Relaxed structures from a DFT study of an O vacancy near the interface of HfO2/SiO2 on Si0.5Ge0.5(001) strained to Si

They can include metastable forms and reference structures, such as a clean host or a free molecule. Learned potentials proposed many of the starting structures, and made any amorphous part.

A reaction's end (Ge40H5Hf33O129Si82, charge +1), relaxed in r2SCAN:
289
Lattice="10.8885 0 0 0 10.8885 0 1.0953 -0.3708 38.3968" pbc="T T T"
O 2.842 2.733 0.013
O 8.305 8.111 0.062
Si 9.457 9.256 0.143
Si 4.031 3.845 0.163
Si 1.964 7.035 0.241
Si 4.029 9.421 0.228
Si 1.589 1.725 0.265
Si 7.207 6.951 0.345
Si 7.48 1.792 0.426
Si 9.112 3.602 0.436
Si 0.196 8.088 1.442
Si 2.824 0.076 1.494
Si 5.641 2.732 1.544
Ge 5.594 8.207 1.53
Si 8.47 0.028 1.572
Si 3.021 5.471 1.579
Ge 0.065 2.779 1.674
Si 8.301 5.393 1.681
Si 4.245 1.363 2.91
Si 9.752 6.772 2.939
Ge 1.534 9.499 2.885
Ge 7.006 9.584 2.942
Ge 1.543 4.179 2.977
Ge 4.311 6.825 3.031
Ge 9.744 1.303 3.109
Ge 6.923 4.072 3.066
Si 5.573 0.005 4.344
Si 2.905 2.726 4.304
Si 8.372 8.15 4.295
Si 8.351 2.718 4.42
Si 0.161 5.471 4.409
Si 2.914 8.207 4.356
Ge 5.629 5.469 4.497
Ge 0.25 10.822 4.45
Ge 6.97 1.339 5.758
Ge 1.605 1.392 5.808
Ge 4.18 4.074 5.792
Si 9.714 4.079 5.794
Ge 1.561 6.829 5.758
Ge 7.059 6.858 5.834
Si 4.262 9.534 5.778
Ge 9.664 9.486 5.783
Si 2.943 0.002 7.197
Si 8.346 0.005 7.168
Ge 5.607 2.722 7.175
Si 11.048 2.714 7.191
Si 8.391 5.431 7.205
Si 2.893 5.484 7.189
Ge 11.061 8.149 7.206
Si 5.603 8.182 7.197
Si 9.686 1.341 8.567
Ge 4.263 1.372 8.627
Ge 1.552 4.096 8.57
Ge 6.987 4.09 8.6
Si 4.256 6.798 8.584
Ge 1.55 9.544 8.602
Ge 7.018 9.528 8.586
Ge 9.698 6.793 8.65
Ge 5.68 0.028 10.031
Si 10.991 -0.032 9.971
Si 8.328 2.67 9.967
Si 2.94 2.793 9.993
Si 5.583 5.435 9.987
Si 2.92 8.153 9.973
Si 8.352 8.183 10.032
Ge 11.096 5.435 10.058
Ge 1.541 1.357 11.236
Ge 9.629 4.048 11.371
Si 4.294 4.104 11.449
Ge 6.96 6.787 11.38
Ge 4.274 9.522 11.371
Ge 7.031 1.376 11.525
Ge 1.587 6.847 11.465
Si 9.673 9.523 11.452
Si 2.916 0.07 12.641
Ge 11.043 2.64 12.687
Si 8.31 5.436 12.779
Si 2.988 5.492 12.846
Si 11.022 8.171 12.836
Si 8.326 -0.084 12.936
Si 5.609 2.744 12.895
Ge 5.65 8.191 12.861
Ge 1.531 4.075 14.019
Ge 1.614 9.59 14.041
Si 4.232 1.3 14.157
Ge 9.753 1.275 14.228
Si 9.628 6.786 14.179
Ge 7.01 4.101 14.322
Ge 4.256 6.888 14.388
Ge 6.984 9.47 14.487
Si 2.629 2.507 15.356
Si 10.877 5.215 15.362
Si 0.545 0.203 15.497
Si 8.736 2.936 15.51
Si 6.181 6.011 15.511
Si 5.04 10.439 15.54
Si 3.241 8.794 15.565
Si 8.04 7.632 15.748
O 1.564 1.406 15.938
O 9.829 4.077 15.98
H 0.741 5.885 16.447
O 3.123 3.311 16.693
O 8.217 2.143 16.844
H 5.302 0.036 16.926
O 11.151 10.292 16.896
H 4.407 6.08 17.047
O 2.433 8.672 17.025
O 5.287 5.678 17.137
O 8.663 7.808 17.282
Si 1.204 9.378 17.867
O 6.581 3.661 18.05
Si 2.638 3.349 18.242
Si 7.908 2.72 18.324
O 10.056 5.854 18.337
O 1.131 3.97 18.376
O 11.084 8.254 18.448
Si 5.42 4.65 18.514
Si 9.694 7.423 18.504
O 9.289 3.419 18.824
O 2.743 1.886 18.891
O 3.896 4.244 18.854
Si 10.561 4.452 18.991
O 1.885 10.264 19.039
O 7.35 1.607 19.329
O 6.027 5.548 19.677
Si 2.084 0.768 19.866
O 8.962 7.698 19.948
O 0.613 1.356 20.238
O 6.693 10.109 20.314
Si 7.539 0.597 20.585
O 10.793 4.7 20.553
O 9.151 0.355 20.674
O 2.963 0.576 21.196
Si 6.453 5.188 21.216
Si 10.406 1.078 21.376
O 7.89 4.515 21.427
Si 9.225 7.997 21.534
Hf 6.04 8.839 21.669
O 5.325 4.153 21.782
O 10.424 8.949 21.824
O 6.443 6.678 21.858
O 7.122 1.224 22
O 3.306 5.763 21.98
O 4.188 8.236 22.148
O 10.059 2.445 22.245
Hf 9.78 4.487 22.184
O 9.358 6.597 22.4
O 7.912 8.602 22.386
O 2.897 3.146 22.495
Si 3.926 4.374 22.537
O 1.594 7.701 22.45
O 11.012 0.275 22.648
Si 3.062 7.2 22.677
O 5.406 10.309 22.915
Hf 3.195 1.037 23.123
Hf 0.719 9.231 23.417
O 11.347 4.839 23.478
O 2.606 9.959 23.599
Hf 7.636 6.678 23.69
Hf 6.616 0.866 23.893
O 4.941 1.977 23.925
O 1.616 1.808 24.037
O 6.517 5.04 24.13
O 3.871 4.62 24.184
Hf 10.464 1.535 24.296
O 8.442 1.996 24.343
O 8.908 4.887 24.283
O 3.396 7.233 24.351
O 5.921 7.653 24.358
Hf 1.881 3.825 24.51
Hf 4.463 9.219 24.473
O 11.512 7.832 24.962
Hf 10.476 6.043 25.081
O 8.79 7.481 25.13
O 10.672 10.594 25.054
O 6.254 10.161 25.228
Hf 7.54 3.626 25.339
Hf 5.082 5.945 25.305
O 3.748 0.34 25.371
O 11.04 3.079 25.58
O 1.425 5.485 25.802
O 6.619 1.685 25.887
Hf 4.583 2.21 26.065
O 2.752 3.009 26.222
O 5.624 4.027 26.235
Hf 2.195 7.326 26.336
O 3.753 8.781 26.362
O 6.747 6.276 26.633
O 3.803 6.04 26.825
O 9.835 6.003 26.948
O 8.634 9.78 26.858
Hf 6.845 -0.245 27.103
Hf 8.336 7.6 27.129
Hf 10.555 10.425 27.115
O 1.487 0.78 27.165
O 8.033 3.766 27.228
O 1.312 9.12 27.19
Hf 3.047 10.479 27.238
O 9.957 1.46 27.35
Hf 0.97 2.718 27.492
O 4.727 0.879 27.674
O 6.534 8.807 27.885
Hf 6.546 4.92 28.213
O 1.984 6.911 28.393
O 10.002 7.952 28.36
O 7.303 1.135 28.523
O 10.423 3.917 28.529
O 2.28 3.792 28.64
Hf 8.911 2.498 28.705
O 4.946 3.654 28.746
Hf 3.41 5.475 28.814
O 8.054 6.179 28.872
Hf 9.987 5.855 29.091
O 5.26 6.381 29.166
O 2.798 9.729 29.192
O 10.657 10.34 29.195
Hf 0.866 8.515 29.308
Hf 5.636 1.886 29.534
O 0.96 1.87 29.662
O 7.333 3.477 29.726
Hf 5.8 8.32 29.719
O 5.447 10.478 29.976
O 3.766 1.509 30.216
O 11.109 6.935 30.441
Hf 2.391 2.97 30.524
O 9.314 1.887 30.596
O 2.949 5.111 30.699
O 7.414 8.194 30.696
Hf 3.647 10.364 30.843
Hf 10.933 0.492 30.91
O 9.567 4.674 31.059
O 4.433 8.467 31.208
O 0.943 9.363 31.213
O 5.88 2.514 31.561
Hf 7.961 3.248 31.722
O 1.979 0.862 31.918
O 1.086 3.695 31.966
Si 10.607 4.507 32.277
Si 7.741 8.401 32.266
O 3.529 3.38 32.395
O 7.105 4.93 32.401
O 9.202 7.839 32.532
Hf 11.193 7.871 32.474
O 9.91 0.094 32.596
O 2.423 7.215 32.583
O 7.491 9.951 32.627
Si 4.861 2.604 32.839
Hf 2.544 5.187 32.781
O 7.832 1.704 32.945
O 11.264 5.815 32.948
O 3.242 9.839 33.014
O 6.527 7.591 33.082
Si 8.435 0.245 33.239
O 4.293 1.117 33.202
Si 2.779 0.477 33.308
O 4.751 5.944 33.261
Hf 4.084 7.953 33.285
O 9.787 3.579 33.369
Si 6.401 5.937 33.415
O 5.463 3.321 34.175
O 11.221 8.719 34.266
O 1.95 0.775 34.624
O 2.465 5.192 34.741
O 7.207 5.836 34.831
O 8.287 0.062 34.862
Si 10.005 3.428 35.034
O 3.444 7.608 35.141
O 11.528 2.874 35.383
O 8.806 2.508 35.57
O 9.67 4.91 35.567
O 9.282 7.461 35.576
O 3.507 2.536 35.652
Si 5.134 2.793 35.7
Si 10.78 8.131 35.696
O 6.214 1.562 35.83
Si 1.977 1.949 35.753
Si 8.516 6.048 35.783
Si 2.467 6.444 35.763
Si 7.827 1.238 35.869
O 11.849 6.972 36.056
O 10.837 9.205 36.949
O 5.465 3.784 36.958
O 1.885 1.245 37.212
O 2.889 5.869 37.228
O 7.912 5.944 37.289
O 8.157 0.774 37.373
H 5.734 9.598 37.384
H 10.685 3.651 37.501
O 4 7.934 38.214

A reaction's end (Ge40H5Hf33O129Si82, charge +1), relaxed in r2SCAN:
289
Lattice="10.8885 0 0 0 10.8885 0 1.0953 -0.3708 38.3968" pbc="T T T"
O 2.839 2.742 0.021
O 8.304 8.119 0.068
Si 9.458 9.262 0.139
Si 4.03 3.851 0.161
Si 1.964 7.042 0.239
Si 4.029 9.431 0.226
Si 1.587 1.731 0.266
Si 7.208 6.956 0.343
Si 7.481 1.799 0.423
Si 9.112 3.61 0.435
Si 0.196 8.095 1.438
Si 2.825 0.085 1.494
Si 5.641 2.739 1.541
Ge 5.595 8.215 1.527
Si 8.472 0.036 1.569
Si 3.021 5.48 1.577
Ge 0.064 2.786 1.674
Si 8.3 5.401 1.682
Si 4.246 1.372 2.908
Si 9.753 6.781 2.937
Ge 1.533 9.506 2.881
Ge 7.007 9.593 2.939
Ge 1.543 4.188 2.974
Ge 4.309 6.834 3.028
Ge 9.742 1.311 3.108
Ge 6.921 4.079 3.064
Si 5.574 0.014 4.341
Si 2.905 2.736 4.301
Si 8.374 8.162 4.292
Si 8.349 2.726 4.417
Si 0.161 5.481 4.406
Si 2.913 8.216 4.353
Ge 0.249 10.83 4.447
Ge 5.625 5.476 4.493
Ge 6.969 1.348 5.756
Ge 1.604 1.401 5.802
Ge 4.178 4.082 5.794
Si 9.713 4.089 5.789
Ge 1.561 6.838 5.755
Ge 7.056 6.867 5.824
Si 4.262 9.544 5.773
Ge 9.665 9.496 5.785
Si 2.941 0.012 7.189
Si 8.345 0.018 7.168
Ge 5.605 2.729 7.176
Si 11.048 2.724 7.183
Si 8.385 5.442 7.194
Si 2.89 5.494 7.189
Si 5.604 8.19 7.188
Ge 11.063 8.157 7.206
Ge 4.257 1.378 8.626
Si 9.687 1.357 8.565
Ge 1.546 4.106 8.566
Ge 6.986 4.103 8.595
Si 4.261 6.808 8.578
Ge 9.688 6.802 8.641
Ge 7.013 9.537 8.578
Ge 1.554 9.555 8.598
Ge 5.67 0.024 10.027
Si 10.994 -0.018 9.963
Si 8.331 2.692 9.966
Si 2.935 2.804 9.987
Si 5.583 5.444 9.984
Ge 11.073 5.437 10.047
Si 2.932 8.168 9.967
Si 8.348 8.196 10.025
Ge 1.54 1.369 11.234
Si 4.29 4.112 11.442
Ge 9.62 4.063 11.395
Ge 6.96 6.8 11.376
Ge 1.579 6.853 11.422
Ge 4.283 9.521 11.393
Si 9.673 9.538 11.44
Ge 7.025 1.385 11.499
Si 2.917 0.084 12.641
Ge 11.038 2.643 12.695
Si 2.952 5.494 12.811
Si 8.292 5.462 12.799
Si 11.051 8.198 12.8
Si 8.333 -0.052 12.915
Si 5.603 2.737 12.876
Ge 5.647 8.161 12.886
Ge 1.536 4.067 14.023
Ge 1.607 9.617 14.04
Si 9.7 6.794 14.148
Si 4.229 1.307 14.16
Ge 9.741 1.292 14.244
Ge 6.997 4.088 14.306
Ge 4.157 6.908 14.366
Ge 6.97 9.53 14.46
Si 2.63 2.507 15.376
Si 10.897 5.215 15.372
Si 0.529 0.206 15.507
Si 8.718 2.953 15.525
Si 5.025 10.446 15.549
Si 5.764 5.703 15.569
Si 3.226 8.805 15.564
H 7.038 6.807 15.725
Si 8.296 7.888 15.707
O 1.558 1.402 15.938
O 9.808 4.108 15.966
H 0.75 5.886 16.458
O 3.122 3.311 16.702
H 5.301 0.036 16.932
O 8.195 2.174 16.852
O 11.142 10.278 16.9
O 2.436 8.695 17.019
O 5.323 5.597 17.118
O 8.782 7.913 17.27
Si 1.226 9.396 17.88
O 6.544 3.599 18.179
Si 2.652 3.387 18.26
O 10.057 5.874 18.337
Si 7.898 2.716 18.357
O 1.127 3.988 18.37
Si 5.404 4.699 18.475
Si 9.749 7.447 18.537
O 11.142 8.263 18.499
O 9.29 3.432 18.82
O 2.737 1.913 18.896
O 3.894 4.255 18.883
Si 10.56 4.463 18.993
O 1.911 10.295 19.029
O 7.427 1.53 19.315
O 6.012 5.589 19.663
Si 2.092 0.794 19.868
O 8.982 7.716 19.956
O 0.61 1.356 20.238
O 6.71 10.073 20.316
Si 7.565 0.553 20.593
O 10.789 4.712 20.555
O 9.174 0.299 20.717
O 2.968 0.584 21.198
Si 6.444 5.191 21.182
Si 10.42 1.063 21.387
O 7.885 4.52 21.407
Si 9.225 7.996 21.554
Hf 6.038 8.814 21.668
O 5.329 4.156 21.775
O 6.442 6.67 21.864
O 10.42 8.947 21.857
O 7.131 1.2 21.994
O 3.298 5.755 21.988
O 10.058 2.432 22.245
Hf 9.768 4.476 22.18
O 4.185 8.228 22.173
O 9.356 6.588 22.403
O 7.908 8.593 22.397
O 2.898 3.14 22.496
Si 3.93 4.366 22.532
O 1.59 7.694 22.464
O 11.052 0.277 22.656
Si 3.056 7.188 22.688
O 5.413 10.292 22.914
Hf 3.193 1.034 23.125
Hf 0.726 9.229 23.433
O 11.341 4.827 23.477
O 2.614 9.954 23.605
Hf 7.63 6.658 23.689
Hf 6.618 0.852 23.886
O 4.944 1.965 23.921
O 1.623 1.809 24.051
O 6.515 5.022 24.143
O 3.877 4.607 24.183
Hf 10.469 1.534 24.299
O 8.445 1.985 24.344
O 8.905 4.874 24.28
O 3.39 7.219 24.363
O 5.919 7.635 24.366
Hf 1.884 3.825 24.508
Hf 4.467 9.206 24.469
O 11.509 7.826 24.974
Hf 10.474 6.035 25.078
O 8.785 7.467 25.129
O 10.673 10.592 25.057
O 6.254 10.152 25.229
Hf 7.54 3.613 25.344
Hf 5.079 5.932 25.312
O 3.748 0.336 25.377
O 11.038 3.076 25.584
O 1.423 5.479 25.802
O 6.619 1.676 25.884
Hf 4.581 2.202 26.06
O 2.753 3.007 26.226
O 5.624 4.017 26.249
Hf 2.194 7.319 26.34
O 3.752 8.775 26.363
O 6.744 6.271 26.642
O 3.8 6.031 26.833
O 9.833 5.995 26.947
O 8.636 9.773 26.857
Hf 6.849 -0.249 27.1
Hf 8.336 7.591 27.126
Hf 10.556 10.421 27.118
O 1.488 0.776 27.17
O 8.034 3.759 27.233
O 1.313 9.117 27.194
Hf 3.049 10.475 27.237
O 9.957 1.455 27.353
Hf 0.972 2.715 27.49
O 4.726 0.881 27.678
O 6.534 8.806 27.887
Hf 6.545 4.915 28.218
O 1.981 6.904 28.398
O 10.005 7.945 28.357
O 7.302 1.131 28.524
O 10.424 3.912 28.532
O 2.278 3.789 28.644
Hf 8.912 2.493 28.706
O 4.942 3.657 28.765
Hf 3.412 5.471 28.819
O 8.056 6.173 28.875
Hf 9.988 5.851 29.088
O 5.26 6.381 29.172
O 2.8 9.722 29.194
O 10.655 10.335 29.198
Hf 0.867 8.511 29.308
Hf 5.634 1.88 29.534
O 0.959 1.865 29.668
O 7.333 3.47 29.729
Hf 5.801 8.32 29.719
O 5.445 10.476 29.98
O 3.765 1.504 30.221
O 11.106 6.934 30.445
Hf 2.391 2.966 30.526
O 9.312 1.881 30.6
O 2.944 5.11 30.705
O 7.416 8.194 30.698
Hf 3.643 10.359 30.844
Hf 10.933 0.489 30.912
O 9.568 4.668 31.062
O 4.434 8.464 31.213
O 0.947 9.36 31.215
O 5.881 2.507 31.565
Hf 7.96 3.243 31.722
O 1.979 0.858 31.924
O 1.086 3.689 31.972
Si 10.608 4.502 32.279
Si 7.741 8.399 32.267
O 3.53 3.378 32.397
O 7.105 4.925 32.404
O 9.201 7.837 32.536
Hf 11.193 7.866 32.47
O 9.911 0.09 32.601
O 2.422 7.212 32.587
O 7.491 9.948 32.633
Si 4.861 2.601 32.84
Hf 2.543 5.183 32.782
O 7.834 1.703 32.953
O 11.264 5.81 32.95
O 3.244 9.836 33.02
O 6.528 7.587 33.083
Si 8.436 0.242 33.242
O 4.293 1.117 33.213
Si 2.779 0.474 33.312
O 4.751 5.94 33.265
Hf 4.085 7.95 33.283
O 9.789 3.577 33.374
Si 6.401 5.934 33.416
O 5.464 3.321 34.176
O 11.223 8.715 34.266
O 1.951 0.774 34.629
O 2.464 5.192 34.746
O 7.208 5.835 34.833
O 8.288 0.06 34.866
Si 10.006 3.428 35.036
O 3.445 7.609 35.144
O 11.529 2.874 35.39
O 8.808 2.508 35.577
O 9.671 4.91 35.573
O 9.283 7.462 35.58
O 3.508 2.536 35.66
Si 5.134 2.793 35.699
Si 10.782 8.131 35.694
O 6.216 1.563 35.836
Si 1.978 1.95 35.755
Si 8.517 6.048 35.782
Si 2.468 6.445 35.762
Si 7.828 1.238 35.869
O 11.851 6.974 36.064
O 10.836 9.209 36.946
O 5.465 3.786 36.958
O 1.884 1.246 37.216
O 2.892 5.872 37.229
O 7.913 5.947 37.291
O 8.156 0.775 37.375
H 5.73 9.609 37.382
H 10.69 3.661 37.504
O 4 7.942 38.217

A reaction's end (Ge40H5Hf33O129Si82, charge +1), relaxed in r2SCAN:
289
Lattice="10.8885 0 0 0 10.8885 0 1.0953 -0.3708 38.3968" pbc="T T T"
O 2.832 2.738 0.011
O 8.293 8.118 0.059
Si 9.449 9.258 0.141
Si 4.023 3.847 0.162
Si 1.955 7.038 0.242
Si 4.018 9.425 0.222
Si 1.581 1.727 0.264
Si 7.199 6.953 0.341
Si 7.472 1.794 0.424
Si 9.103 3.604 0.432
Si 0.186 8.09 1.438
Si 2.816 0.079 1.49
Si 5.631 2.734 1.541
Ge 5.583 8.209 1.523
Si 8.462 0.03 1.569
Si 3.013 5.474 1.577
Ge 0.055 2.781 1.67
Si 8.292 5.396 1.677
Si 4.234 1.366 2.906
Si 9.741 6.775 2.935
Ge 1.522 9.504 2.879
Ge 6.994 9.587 2.935
Ge 1.532 4.183 2.972
Ge 4.3 6.83 3.027
Ge 9.733 1.308 3.106
Ge 6.911 4.077 3.061
Si 5.561 0.008 4.337
Si 2.892 2.73 4.297
Si 8.359 8.155 4.288
Si 8.338 2.722 4.414
Si 0.148 5.475 4.403
Si 2.901 8.212 4.35
Ge 0.238 10.826 4.445
Ge 5.617 5.473 4.492
Ge 6.955 1.343 5.749
Ge 1.547 6.833 5.75
Ge 1.592 1.398 5.801
Ge 4.166 4.079 5.785
Si 9.7 4.085 5.787
Ge 7.044 6.864 5.826
Si 4.248 9.539 5.77
Ge 9.65 9.49 5.776
Si 2.929 0.007 7.188
Si 8.33 0.01 7.158
Ge 5.59 2.724 7.167
Si 11.034 2.72 7.182
Si 8.374 5.437 7.195
Si 2.878 5.488 7.181
Si 5.587 8.186 7.188
Ge 11.045 8.152 7.196
Si 9.67 1.348 8.555
Ge 4.243 1.379 8.621
Ge 1.537 4.103 8.562
Ge 6.968 4.096 8.587
Si 4.24 6.802 8.575
Ge 9.68 6.798 8.64
Ge 1.534 9.549 8.588
Ge 6.998 9.536 8.574
Ge 5.66 0.032 10.022
Si 10.978 -0.023 9.955
Si 8.31 2.679 9.952
Si 2.923 2.802 9.988
Si 5.563 5.435 9.976
Ge 11.076 5.439 10.047
Si 2.9 8.157 9.96
Si 8.332 8.191 10.017
Ge 1.522 1.363 11.228
Ge 9.613 4.05 11.361
Si 4.274 4.111 11.447
Ge 6.944 6.789 11.359
Ge 4.251 9.528 11.359
Si 9.657 9.533 11.428
Ge 7.005 1.394 11.508
Ge 1.569 6.848 11.452
Si 2.896 0.078 12.633
Ge 11.018 2.638 12.684
Si 8.279 5.428 12.762
Si 2.963 5.499 12.843
Ge 5.587 8.143 12.836
Si 11.013 8.193 12.812
Si 8.32 -0.058 12.902
Si 5.597 2.759 12.894
Ge 1.511 4.07 14.011
Ge 1.588 9.607 14.036
Si 4.208 1.312 14.146
Si 9.633 6.784 14.137
Ge 9.717 1.292 14.236
Ge 6.971 4.142 14.323
Ge 4.215 6.873 14.405
Ge 6.928 9.505 14.395
Si 2.605 2.505 15.364
Si 10.859 5.215 15.35
Si 0.51 0.208 15.495
Si 8.689 2.966 15.504
Si 7.889 7.579 15.514
Si 3.216 8.78 15.541
Si 5.003 10.434 15.51
Si 6.04 5.95 15.62
O 1.54 1.399 15.942
O 9.799 4.097 15.973
H 0.714 5.903 16.428
O 3.113 3.31 16.683
O 8.177 2.181 16.84
H 5.317 0.009 16.894
O 11.116 10.281 16.896
O 2.421 8.697 17.009
O 5.479 5.699 17.137
O 8.633 7.924 17.398
H 8.147 8.696 17.729
Si 1.225 9.416 17.86
Si 2.68 3.419 18.241
O 6.558 3.609 18.221
Si 7.901 2.713 18.348
O 10.042 5.869 18.316
O 1.145 4.01 18.372
Si 5.449 4.759 18.451
O 11.125 8.281 18.493
Si 9.785 7.415 18.62
O 9.304 3.418 18.815
O 3.921 4.319 18.82
O 2.767 1.958 18.915
Si 10.569 4.448 18.983
O 1.907 10.325 19.005
O 7.453 1.504 19.298
O 6.031 5.616 19.684
Si 2.11 0.82 19.855
O 9.001 7.705 20.009
O 0.63 1.381 20.237
O 6.765 10.037 20.301
O 10.775 4.741 20.542
Si 7.593 0.539 20.584
O 9.205 0.298 20.71
O 2.982 0.584 21.185
Si 6.458 5.198 21.192
Si 10.444 1.071 21.385
O 7.899 4.527 21.422
Si 9.239 8.003 21.613
Hf 6.054 8.808 21.68
O 5.341 4.162 21.782
O 6.47 6.674 21.885
O 10.435 8.958 21.874
O 7.147 1.178 21.984
O 3.3 5.753 21.992
O 10.072 2.438 22.243
Hf 9.782 4.478 22.184
O 4.201 8.217 22.155
O 9.378 6.593 22.445
O 7.921 8.602 22.435
O 2.912 3.137 22.491
Si 3.939 4.367 22.532
O 1.604 7.702 22.464
O 11.077 0.286 22.653
Si 3.068 7.19 22.687
O 5.426 10.286 22.913
Hf 3.207 1.036 23.112
Hf 0.749 9.237 23.445
O 11.353 4.825 23.479
O 2.636 9.955 23.602
Hf 7.636 6.651 23.716
Hf 6.634 0.848 23.884
O 4.957 1.956 23.916
O 1.642 1.808 24.053
O 6.522 5.014 24.15
O 3.886 4.604 24.185
Hf 10.485 1.534 24.301
O 8.458 1.979 24.34
O 8.916 4.869 24.293
O 3.404 7.223 24.361
O 5.926 7.633 24.379
Hf 1.896 3.824 24.514
Hf 4.479 9.21 24.483
O 11.524 7.829 24.977
Hf 10.485 6.037 25.082
O 8.8 7.47 25.142
O 10.69 10.592 25.057
O 6.271 10.151 25.227
Hf 7.55 3.607 25.349
Hf 5.086 5.926 25.318
O 3.764 0.328 25.384
O 11.052 3.072 25.585
O 1.435 5.479 25.802
O 6.63 1.672 25.882
Hf 4.591 2.196 26.058
O 2.766 3.005 26.229
O 5.632 4.011 26.253
Hf 2.205 7.318 26.347
O 3.763 8.773 26.372
O 6.757 6.266 26.64
O 3.809 6.028 26.836
O 8.648 9.774 26.86
O 9.85 5.995 26.951
Hf 6.862 -0.25 27.103
Hf 8.347 7.591 27.136
Hf 10.567 10.42 27.123
O 1.5 0.774 27.171
O 8.044 3.756 27.236
O 1.324 9.116 27.199
Hf 3.06 10.474 27.248
O 9.968 1.453 27.354
Hf 0.983 2.712 27.497
O 4.737 0.883 27.68
O 6.545 8.804 27.887
Hf 6.557 4.913 28.222
O 1.994 6.904 28.402
O 10.013 7.945 28.364
O 7.312 1.13 28.525
O 10.435 3.909 28.533
O 2.289 3.786 28.646
Hf 8.923 2.49 28.711
O 4.952 3.661 28.771
Hf 3.424 5.467 28.826
O 8.067 6.171 28.877
Hf 9.999 5.847 29.094
O 5.271 6.38 29.171
O 2.807 9.724 29.202
O 10.665 10.334 29.199
Hf 0.876 8.508 29.315
Hf 5.643 1.882 29.537
O 0.966 1.863 29.666
O 7.343 3.468 29.73
Hf 5.808 8.32 29.721
O 5.456 10.477 29.98
O 3.774 1.504 30.22
O 11.118 6.928 30.446
Hf 2.396 2.963 30.53
O 9.322 1.879 30.603
O 2.951 5.106 30.707
O 7.423 8.189 30.697
Hf 10.94 0.485 30.916
Hf 3.658 10.361 30.85
O 9.574 4.668 31.059
O 4.442 8.464 31.213
O 0.945 9.357 31.219
O 5.886 2.508 31.565
Hf 7.967 3.241 31.727
O 1.985 0.856 31.921
O 1.09 3.686 31.972
Si 10.611 4.5 32.279
Si 7.746 8.393 32.267
O 3.532 3.373 32.398
O 7.107 4.924 32.399
O 9.205 7.83 32.534
Hf 11.197 7.863 32.478
O 9.915 0.088 32.601
O 2.426 7.209 32.586
O 7.496 9.943 32.63
Si 4.865 2.598 32.84
Hf 2.548 5.18 32.786
O 7.835 1.697 32.949
O 11.268 5.807 32.952
O 3.246 9.833 33.018
O 6.53 7.584 33.081
Si 8.439 0.238 33.242
O 4.298 1.11 33.203
Si 2.783 0.471 33.311
O 4.753 5.937 33.263
Hf 4.088 7.946 33.288
O 9.786 3.575 33.369
Si 6.403 5.93 33.414
O 5.465 3.318 34.176
O 11.222 8.716 34.267
O 1.951 0.77 34.625
O 2.466 5.187 34.746
O 7.208 5.829 34.83
O 8.287 0.056 34.865
Si 10.003 3.423 35.034
O 3.446 7.603 35.144
O 11.527 2.87 35.381
O 8.803 2.504 35.57
O 9.67 4.907 35.567
O 9.282 7.458 35.574
O 3.506 2.532 35.65
Si 5.132 2.79 35.7
Si 10.78 8.129 35.696
O 6.212 1.558 35.831
Si 1.976 1.946 35.752
Si 8.516 6.044 35.782
Si 2.467 6.441 35.765
Si 7.825 1.234 35.869
O 11.849 6.97 36.057
O 10.833 9.204 36.947
O 5.461 3.783 36.957
O 1.879 1.244 37.21
O 2.885 5.865 37.23
O 7.909 5.942 37.287
O 8.152 0.772 37.373
H 5.719 9.602 37.377
H 10.677 3.652 37.498
O 3.987 7.938 38.211
